* splitting of a free ZnH(NH2) molecule into neutral Zn(NH2) and H fragments: B2GP-PLYP-D3(BJ)//ωB97X-D3(BJ) (remark: not checked against measurements) BDE at 0 K 3.39 eV
* a free-standing (-111) film of 6 cation layers cut from monoclinic (P21/c) HfO2, bare, doped with 1 N for O and 1 F for O per 44 Å² cell, dopants in the second cation layer: PBEsol on r²SCAN+rVV10 geometries (remark: not checked against measurements) solution energy (taking up HF and NH3 and giving off H2O) 1.534 eV per N, change in vacuum-level discontinuity on dopant incorporation (surface near the dopants minus remote surface) 0.08 eV
* a-InGaZnO4 (cooling rate 270 K/ps), In atom (bonded to 5 O; 3.46 Å from the defect) at an O vacancy holding one H (charge +1; as H on metal; the missing O was bonded to 2 In and 2 Zn; nearest metals Zn at 1.7 Å, Zn at 2.0 Å, In at 2.1 Å, In at 3.0 Å and In at 3.5 Å): r2SCAN (remark: such values missed their lab check, which had only other elements; a learned potential made the glass) ¹¹⁵In nuclear quadrupole coupling constant (C_Q) -224 MHz, EFG tensor asymmetry 0.78
* vacuum-separated Hf0.5Zr0.5O2 (001) slab containing 6 cation planes and constructed from the non-centrosymmetric orthorhombic structure (space group Pca2_1), polar axis c, Hf and Zr in alternate planes, with 1 × (3 O replaced by 2 N) on each face per 26 Å² cell, faces named by its polarization as cut: one-shot HSE06 on r²SCAN+rVV10 orbitals and geometries (remark: not checked against measurements) parent bulk phase energy with the monoclinic (P21/c) bulk set to zero 66.7 meV per cation
* clean Co(0001), reaction [C5H14NSi]* + CoCp2 → C5H5* + [C5H14NSi]Co(C5H5)* (CoCp2 = bis(cyclopentadienyl)cobalt) at a full inhibitor layer of (dimethylamino)trimethylsilane (bound by SiMe3(NMe2) → SiC5H14N* + ½ H2; 2.0 per nm²), less one molecule per cell,, simulation cell cross-section 1.47 nm²: optB88-vdW//r²SCAN+rVV10 (remark: not checked against measurements; from a constrained structure, not a true saddle) ΔE‡ relative to the separated reactants 1.57 eV, barrier height measured from the adsorbed state 2.93 eV
* wurtzite GaN with 33.3% In on the cation sublattice, (0001) monodomain film, in-plane biaxial strain -3%, a single quasi-random Ga32In16N48 configuration: PBEsol (remark: not checked against measurements) elastic constant C11 324 GPa, elastic constant C12 155 GPa, elastic constant C13 107 GPa, elastic constant C33 371 GPa, elastic constant C44 66 GPa
* Ca-doped polar orthorhombic (Pca2_1) Hf0.5Zr0.5O2 with Ca on 3.12% of cation sites, compensating vacancies on 1.56% and uncompensated vacancies on 3.12% of the O sites, 0 GPa, Zr16Hf15CaO61 quasirandom supercell, single configuration, single domain, 1-axis on the long axis, 3-axis on the polarization vector as defined from cubic fluorite: r²SCAN+rVV10 piezoelectric tensor component e33 at fixed internal coordinates 0.59 C m⁻², internal-strain contribution to the piezoelectric constant e33 -1.81 C m⁻², frozen-ion elastic constant C33 424 GPa
* Si(110) surface with each topmost Si atom capped by one hydrogen atom, reaction Si-H* + Si2H6 → Si-SiH3* + SiH4, simulation cell cross-section 1.25 nm²: r²SCAN+rVV10 (remark: this method missed its lab check on barriers) barrier height measured from the adsorbed state 2.34 eV, ΔE‡ relative to the separated reactants 2.12 eV
* gaseous Ru(C2H4)⁺, cation of: (ethylene)ruthenium: ωB97M-V//ωB97X-D3(BJ) 2S+1 (ground state) 4
* zincite (zinc oxide), vacancy–S defect pair (VO–SO), in the q = 0 charge state: r2SCAN (remark: such values missed their lab check) O 1s core-electron binding energy shift ΔCEBE referenced to defect-free bulk (initial-state model, mean of 2 atoms at a distance of 2.8 Å from the defect centre) -0.04 eV, O 1s core-electron binding energy shift ΔCEBE referenced to defect-free bulk (initial-state model, mean of 2 atoms at a distance of 3.5 Å from the defect centre) 0.02 eV, O 1s initial-state CLS (binding-energy scale, perfect-crystal reference) of one atom at a distance of 3.9 Å from the defect centre 0.06 eV, O 1s initial-state CLS (binding-energy scale, perfect-crystal reference) of one atom at a distance of 4.1 Å from the defect centre -0.06 eV, O 1s initial-state CLS (binding-energy scale, perfect-crystal reference) of one atom at a distance of 4.2 Å from the defect centre -0.05 eV, O 1s core-electron binding energy shift ΔCEBE referenced to defect-free bulk (initial-state model, mean of 2 atoms at a distance of 4.5 Å from the defect centre) 0.03 eV
* α-cristobalite SiO2(101) with 4.9 single silanols per nm², reaction O-H* + B(OEt)3 → O-B(OEt)2* + EtOH (first ligand exchange), 1.63 nm² cell: transition-state theory on rev-vdW-DF2//r²SCAN+rVV10 (remark: r2SCAN+rVV10 missed its lab check on barriers; a higher saddle may lie on the way) log10(k/s⁻¹) from the adsorbed state at 100 °C 0.7, log10(k/s⁻¹) from the adsorbed state at 200 °C 2.9, log10(k/s⁻¹) from the adsorbed state at 300 °C 4.4, log10(k/s⁻¹) from the adsorbed state at 400 °C 5.4
* gas-phase dissociative electron attachment e⁻ + Bi(vinyl)3 → Bi(vinyl)2 + C2H3⁻: PBE0-D3(BJ)//ωB97X-D3(BJ) (remark: not checked against measurements) thermodynamic threshold energy at 0 K 1.80 eV
* the gas-phase dissociative ionization e⁻ + InH3(py) → InH2(py) + H⁺ + 2 e⁻, py: pyridine: CCSD(T)//ωB97X-D3(BJ) (remark: not checked against measurements) thermodynamic threshold energy at 0 K 16.75 eV
* wurtzite-type AlN with zinc substituted on 16.7% and silicon on 16.7% of the cation sites, (0001) monodomain film, in-plane biaxial strain -2%, a single quasi-random Al32Zn8Si8N48 configuration: r²SCAN+rVV10 (remark: not checked against measurements) elastic constant C11 424 GPa, elastic constant C12 168 GPa, elastic constant C13 112 GPa, elastic constant C33 441 GPa, elastic constant C44 104 GPa
* two-atom system of uncharged Be and Ca in free space, lowest-lying electronic state obtained: scalar-relativistic r²SCAN energy gap between the two lowest electronic configurations found at 2.8 Å 0.17 eV
* β2(2×4) GaAs (001) slab with an otherwise bare surface, reaction AsH2* + H* → AsH* + H2(g) (elimination from an adsorbed fragment; the group's H leaves with the other site's H) at a threefold atom at the trench's edge and the dimer atom that it bears (Ga-AsH2 and As-H), periodic surface cell, 2.55 nm²: rev-vdW-DF2//r²SCAN+rVV10 (remark: not checked against measurements) reaction energy including product desorption, at the best site found 0.47 eV